First-principles data

[PBEsol ΔSCF on r2SCAN+rVV10 geometries] Si(110), with one H on each top Si atom, surface Si atom (bonded to 3 Si, and to O of the adsorbate; level with the adsorbate-free surface's top heavy atom) beside reacted MoO2Cl2 (turned into Cl2HMoO2 (with H from the slab, on Si)), coverage 0.80 per nm² (remark: its lab check passed, but had no case like this; other products may be lower): silicon 2p3/2 ionisation energy referred to the adsorbate-free surface's vacuum level after calibration against a single measured line = 104.87 eV, Si 2p3/2 chemical shift referenced to the substrate's own Si 2p3/2 line = 0.84 eV
[B2GP-PLYP-D3(BJ)//ωB97X-D3(BJ)] the gas-phase dissociative electron attachment e⁻ + WCpH2 → WH2⁻ + Cp (remark: not checked against measurements; a ground state's spin is unsure): thermochemical threshold Eth(0 K) = 3.84 eV
[LDA] an SnS-type monolayer of GeSe, at +2% biaxial strain, uniform polarization reversal at fixed lattice (remark: not checked against measurements): E_barrier (polarization switching) = 31.99 meV per 4-atom cell
[r2SCAN+rVV10] clean Co(0001) surface, ethanol adsorbed, 0.84 nm² periodic slab model: non-dissociative adsorption energy (negative if bound) = -0.78 eV
[PBE0-D3(BJ) on r2SCAN+rVV10 geometries] a-SiC:H with 42 at.% H (modeled as Si40C44H60), one triplet O2 molecule, at the bottleneck of one simulation cell, centered 1.66 Å from the nearest atom of the unperturbed glass, shortest guest–host contact O···H 1.99 Å (remark: not checked against measurements; the glass is a bond-switching model; the search can miss sites where the gas takes an electron or reacts): permeation energy barrier ΔE_perm (top of the easiest pathway through the glass, with the free gas as zero) = 0.89 eV, bottleneck energy of the easiest diffusion path through the glass, relative to the most stable site = 0.90 eV
[transition-state theory on HSE06-D3(BJ)//r2SCAN+rVV10] amorphous SiO2 film surface with an areal OH density of 4.1/nm², reaction OH* + PhPO3H2 → C6H6O3P* + H2O (PhPO3H2 = phenylphosphonic acid), A = 1.45 nm², P = 10 Pa (remark: r2SCAN+rVV10 missed its lab check on sticking probabilities; one patch of a glass that a learned potential made; the slab has a lower form): Arrhenius activation energy of the reaction from the adsorbed state at 250 °C = 0.83 eV, log10 k_fwd (k_fwd in s⁻¹, adsorbed reactant) at 250 °C = 4.4, log10 of the backward rate constant (s⁻¹) at 250 °C = 7.0, log10 γ (γ = reaction probability per collision) at 250 °C = 0.0
[LDA] tetragonal (P42/nmc) HfO2 with Ca on 6.25% of the cation sites and compensating vacancies on 3.12% of the O sites, clamped to the polar phase's (111) plane at 0% biaxial strain, in its own lowest orientation, one quasi-random Hf30Ca2O62 cell (remark: not checked against measurements; the tetragonal cell is distorted, and is tetragonal only on average): average high-frequency dielectric constant ε∞ = 5.04
[r2SCAN+rVV10//rev-vdW-DF2] Ta(NH2)Cl* → TaCl* + NH2* on TaN(10-11) (ε phase, N-term.) (remark: the same calculation in rev-vdW-DF2 missed its lab check): activation energy from the adsorbed reactant = 0.70 eV
[HSE06-D3//r2SCAN+rVV10] InMe3 adsorbed on bare hexagonal La2O3(0001), molecular adsorption, coverage 0.83 nm⁻² (remark: not checked against measurements): adsorption energy E_ads (negative = exothermic) = -1.95 eV
[ωB97X-D3(BJ)] reaction of MoOCl4 with N2H4 to form MoO(NH2NH)Cl3 and HCl in the gas phase: Mo-N bond length in the first product (bond formed by the reaction) = 1.97 Å, Mo–N Mayer bond order in the first product (new bond) = 1.55, q_Mo (Hirshfeld, product 1) = 0.77 e, H-Cl distance (new bond, second product) = 1.28 Å, Mayer bond order of the new H-Cl bond in the second product = 0.99
[LDA + Kubo-Greenwood on PBEsol geometries] tetragonal AlTi in #123, antisite disorder, degree of long-range order η = 0.49, 1 for perfect order, 0 for a random alloy, no lattice vibrations, isotropic average (remark: not checked against measurements): residual electrical resistivity = 150 μΩ-cm
[LC-ωPBE-D3(BJ)/SMD//B3LYP-D4] the aqueous cleavage of the Ga-As bond of Ga(OH)2(H2O)-AsH2 (a cluster model of GaAs) by water (helped by NH3), 3 further explicit waters, etchant at 1 mol/L, hydrolysis (remark: this method missed its lab check; the metal has fewer neighbors than in many solids, so may react far more easily than its film; the metal may hold too few waters; ωB97M-V's barriers on metals are below measured ones): Gibbs free energy barrier at 25 °C (largest rise from the reactants or any preceding minimum, including off-path minima) = 77.0 kJ mol⁻¹, log10(k_Eyring/s⁻¹) per bond at 25 °C with 1 mol/L etchant = -0.7
[r2SCAN+rVV10//rev-vdW-DF2] reaction Mo((CH3)3CN)2(NH2)* → Mo((CH3)3CNH)((CH3)3CN)(NH)* on Mo/N-terminated β-Mo2N(001) (remark: the same calculation in rev-vdW-DF2 missed its lab check; the program warned about an electronic state): activation energy from the adsorbed reactant = 1.44 eV
[PBEsol ΔSCF on r2SCAN+rVV10 geometries] clean W(110) surface, Ga atom (in C4H10Ga; bonded to 2 C, and to 4 W of the surface) of reacted GaEt3 (split into C4H10Ga (on W) and C2H5 (on W)), adsorption density 0.88 nm⁻² (remark: not checked against measurements; other products may be lower): core-level Ga 2p3/2 binding-energy shift (relative to Ga bonded to 3 C in gaseous GaEt3, after adding the adsorbate-free surface's work function) = -1.68 eV
[LAK on r2SCAN geometries] ZnO (P63mc) at a doping level of 1.2×10²¹ cm⁻³ (2.78% substitution of Zn by Sr), neutral dopants in a periodic supercell, undoped r2SCAN lattice parameters, without SOC (remark: not checked against measurements): CB velocity ratio (doped/undoped, corrected for zone folding, at the EF expected for 1 e⁻ per dopant) = 1, unfolded conduction-band spectral weight at the Fermi level expected for one electron per dopant = 95 %, Sr-projected weight of the conduction band at the EF expected for one electron per dopant = 0.5 %, projected weight of the undoped conduction band on the atom to be replaced, at the level one electron per dopant would reach = 1.2 %
[transition-state theory on HSE06-D3(BJ)//r2SCAN+rVV10] AlN(10-10), with one NH2 on each top Al and one H on each top N, reaction N-AlMe(OiPr)* + NH3 → N-Al(NH2)(OiPr)* + CH4 (co-reactant's ligand exchange; following N-H* + AlMe2(OiPr) → N-AlMe(OiPr)* + CH4; the grafted Al is bonded to one N and one NH2 of the surface), 0.93 nm² cell (remark: r2SCAN+rVV10 missed its lab check on barriers; a lower path may exist): log10 of the rate in s⁻¹ per unoccupied site for gas-phase reactant at 1 Torr crossing the barrier at 100 °C = -20.6, log10 of the rate in s⁻¹ per unoccupied site for gas-phase reactant at 1 Torr crossing the barrier at 200 °C = -15.5, log10 of the rate in s⁻¹ per unoccupied site for gas-phase reactant at 1 Torr crossing the barrier at 300 °C = -12.1, log10 of the rate in s⁻¹ per unoccupied site for gas-phase reactant at 1 Torr crossing the barrier at 400 °C = -9.8, lg(k/s⁻¹), adsorbed state → TS, at 100 °C = -15.5, lg(k/s⁻¹), adsorbed state → TS, at 200 °C = -9.4